DFT results

crystal	system	functional	remark	IR intensity per cell with the field normal to the surface [km/mol]
α-cristobalite SiO2(101) with 4.9 single silanols per nm²	band of the Si-O stretch of O bonded to La and Si (the lower in wavenumber of 2 such; one mode per cell) at the reacting site before the step La-O-H* + HfCl4 → La-O-HfCl3* + HCl (earlier: LaCp3 binds at O-H and loses Cp as CpH, then H2O replaces the grafted group's Cp with OH, releasing CpH (twice)), 1.6 nm² cell	r²SCAN+rVV10	not checked against measurements; other bonds also changed, which the equation doesn't show	0.2